Calculated properties

ordered Hf₀.₇₅Zr₀.₂₅S₂ (C2/m), neutral S vacancy defect (site 4 of 4), 24-atom cell, chemical potentials of the pure elements by PBE+D3(BJ) => energy of formation 4.0 eV
antifluorite magnesium germanide (Fm-3m), neutral Li at an interstitial site, in the magnesium-rich limit, using a cell of 24 atoms by r²SCAN (remark: doubtful: it includes the strain energy of another functional's geometry) => energy of formation 0.4 eV
ordered MoS₀.₅Se₁.₅ (P3m1), neutral S vacancy defect, 24-atom cell, chemical potentials of the pure elements by PET-OMat-S+D3(BJ) (machine-learned potential) => energy of formation 3.7 eV
ordered GaTe₀.₁₂₅Se₀.₈₇₅ (P3m1), neutral Ga vacancy defect (site 1 of 8), 48-atom cell, chemical potentials of the pure elements by r²SCAN+D3(BJ) (remark: doubtful: it includes the strain energy of another functional's geometry) => energy of formation 3.0 eV
In4Te5S (Cm), neutral Te vacancy (site 2 of 3), 30-atom cell, from the pure elements by GGA-PBEsol => energy of formation 1.4 eV
ordered AlAs₀.₅P₀.₅ (P-4m2), neutral As on the P site, 32-atom cell, chemical potentials of the pure elements by rSCAN (remark: doubtful: it includes the strain energy of another functional's geometry) => energy of formation 0.2 eV
Sn₃Se₂Te (Immm), neutral Sn vacancy defect (site 2 of 2), 30-atom cell, chemical potentials of the pure elements by GGA-PBE (remark: doubtful) => energy of formation 0.5 eV
Y₂ScAlO₆ (P-6m2), neutral H at an interstitial site, 30-atom cell, chemical potentials of the pure elements by MACE-MPA-0 (machine-learned potential) => energy of formation 1.2 eV
tetragonal ZrOS (P4/nmm), neutral S vacancy, 24-atom cell, from the pure elements by MACE-MPA-0+D3(BJ) (machine-learned potential) => energy of formation 3.2 eV
Sr₂H₃I (P-3m1), neutral H vacancy defect (12-fold site), 24-atom cell, chemical potentials of the pure elements by LDA (remark: doubtful: it includes the strain energy of another functional's geometry) => energy of formation 1.1 eV
titanium nitride (TiN) (I4/mmm), neutral N vacancy defect, 54-atom supercell at +0.75% equibiaxial strain parallel to (001), Ti-rich growth conditions by r²SCAN (remark: doubtful) => energy of formation -0.8 eV
CdZnS2 (R3m), neutral Zn vacancy, 28-atom cell, from the pure elements by GGA-PBEsol => energy of formation 4.0 eV
ordered Sb₂Se₁.₅Te₁.₅ (Pm), neutral Se on the Sb site (next to 4 Se and 2 Te), 40-atom cell, chemical potentials of the pure elements by r²SCAN+rVV10 (remark: doubtful: it includes the strain energy of another functional's geometry) => energy of formation 1.2 eV
r-boron nitride, neutral N vacancy defect, in the boron-rich limit, using a cell of 32 atoms by rev-vdW-DF2 => energy of formation 5.1 eV
HfZrGe2O8 (I-4), neutral H interstitial, 24-atom cell, from the pure elements by MACE-MPA-0 (machine-learned potential) => energy of formation 0.1 eV
TiMoAl10 (P312), neutral Ti-on-Al antisite (site 4 of 5), 36-atom cell, from the pure elements by LDA (remark: doubtful: it includes the strain energy of another functional's geometry) => energy of formation -0.8 eV